DFT results

Within PBEsol on HSE06 geometries, a substitutional yttrium impurity at the aluminum site neighboring a nitrogen self-interstitial in 2H-AlN (charge +2, spin 1/2, about C1 symmetry, nucleus: N with 4 Al at 1.82 to 1.91 Å, 3.33 Å from the atom with the most spin) is found to have an isotropic ¹⁴N hyperfine coupling a of 5.44 MHz, an axial ¹⁴N hyperfine coupling b (A∥ = a + 2b) of 1.86 MHz, a quadrupole coupling eQVzz/h of ¹⁴N of -0.37 MHz and a net spin on the atom (in its Voronoi cell) of 0.035 electrons. A substitutional fluorine impurity at the oxygen site neighboring nitrogen on the oxygen site in sinoite (Si2N2O) (charge +1, spin 1/2, about Cs symmetry, nucleus: N with 2 Si at 1.70 Å, part of the defect and with the most spin) was studied in DD-PBE0 on HSE06 geometries, where its isotropic ¹⁴N hyperfine coupling a equals 27.4 MHz, its axial ¹⁴N hyperfine coupling b (A∥ = a + 2b) equals 38.8 MHz, its quadrupole coupling eQVzz/h of ¹⁴N equals 5.57 MHz and its net spin on the atom (in its Voronoi cell) equals 0.848 electrons.